First-principles data

* AgGa2AsS2 in #115: HSEsol ΔH_f -0.5 eV atom⁻¹